First-principles data

Compound, System, Method, Remark, IR intensity per cell from the dynamic dipole normal to the surface [km/mol]
a-SiO2 terminated by OH at an areal density of 4.1 nm⁻², "band of the Si-O stretch of OH bonded to Si (mixed with the bend of OH bonded to Si; motion of the slab's own bonds; the 2nd highest in wavenumber of 3 such; one mode per cell) at the reacting site after the step O-H* + SiMe3Cl → O-SiMe3* + HCl, 1.5 nm² supercell", r²SCAN+rVV10, "not checked against measurements; one small patch, and a learned potential made the glass; the product may have lower forms", 130